We ran HISS on an O vacancy with 2 added H atoms near the amorphous Al2O3/bixbyite In2O3(001) interface (site in bixbyite In2O3, depth 4.7 Å, origin at interface 1) (remark: one site in one model; shallow levels aren't counted; the passivant doesn't stay bonded at the defect) and found that its stable charge with the Fermi level at the VBM of bixbyite In2O3 is 4 e and its stable charge with the Fermi level at the CBM of bixbyite In2O3 is 2 e.